We ran hybrid DFT (HSE06) on the (110) surface plane of alpha-CV2 (10.6-Å-thick slab) and found that its vacuum work function is 2.9 eV.